(10$\bar{1}$0)-oriented FeBC surface (space group P6$_{3}$mc), thickness t = 4.7 Å
functional: LDA
net magnetic moment: 0.80 μB per atom